[PBE+D3(BJ)] tetradymite-type Bi2Te2Se (R-3m), ultrathin sheet, 2 layers thick: hole mass (harmonic mean over directions) = 0.256 m_e